monoclinic Ca$_6$Si$_2$O [P2$_1$/c, #14] by DFT-LDA => calculated ε(lowest unoccupied) − ε(highest occupied) 0.182 eV
hexagonal BiCuBa [P6$_3$/mmc, #194], Ge$_{Bi}$ center, 1 out of 8 by HSE06 hybrid DFT => calculated ε(lowest unoccupied) − ε(highest occupied) 0.000 eV